{"compound": "hydroxylated (001) surface of anatase TiO2 with 4.7 terminal OH groups per nm²", "system": "surface Ti atom (bonded to 4 O, and to O of the adsorbate; 1.5 Å below the adsorbate-free surface's top heavy atom) beside the adsorbed product of the step OH* + tBuOH → OtBu* + H2O, 0.78 nm⁻² coverage", "method": "PBEsol ΔSCF on r2SCAN+rVV10 geometries", "remark": "the real surface's full reconstruction is left out; its calibration, in a metal, may not carry over; the product may have lower forms; less sure for a transition metal in a compound", "E_B(Ti 2p3/2) (adsorbate-free surface E_vac = 0, calibrated to one experimental line) [eV]": 462.72}
{"compound": "clean TiN(100)", "system": "surface Ti atom (bonded to 5 N, and to O of the adsorbate; level with the adsorbate-free surface's top heavy atom) beside intact adsorbed WOCl4, 0.86 nm⁻² coverage", "method": "RPBE ΔSCF on r2SCAN+rVV10 geometries", "remark": "its lab check passed, but had no case like this; its calibration, in a metal, may not carry over", "binding energy of the Ti 2p3/2 photoemission line (zero at the Fermi level, calibrated using one measured line) [eV]": 454.98}